Computed values

At the DFT (PBE) level, GeHf2N4 [P21/m] (remark: doubtful) shows a hole effective mass mh* harmonically averaged over directions of 1.381 m0.